{"compound": "amorphous SiO2 with 4.1 OH per nm²", "system": "etch step (*O)3Si(OH) + H2O(g) + H2O(g) → (*O)2Si(OH)2 + *OH + H2O(g) (H2O breaking the Si-O back bond, with a second H2O as the proton's relay), at a site where one Si atom starts bonded to O at 1.59, O at 1.61, O at 1.64, O at 1.65 Å, 1.45 nm² cell", "method": "r²SCAN+rVV10", "remark": "this method missed its lab check on barriers; a higher saddle may lie on the way; one patch of a glass that a learned potential made; one site of one small amorphous model; the surface is metastable, as it has a lower form", "activation barrier (from the adsorbed state) [eV]": 1.30, "transition-state energy (relative to the separated reactants) [eV]": -0.07, "reverse barrier (from the adsorbed products) [eV]": 1.65}
{"compound": "otherwise hydrogen-covered silicon (001)-(2×1) surface", "system": "reaction SiH3CH3(g) → SiH2CH3* + H* (dissociative adsorption) at the two atoms of one dimer (bare Si and bare Si), 2.36 nm² surface cell", "method": "HSE06-D3(BJ)//r²SCAN+rVV10 with a ωB97M-V cluster correction", "remark": "r2SCAN+rVV10 missed its lab check on barriers", "activation barrier (from the adsorbed state) [eV]": 0.33, "transition-state energy (relative to the separated reactants) [eV]": -0.20, "reverse barrier [eV]": 2.26}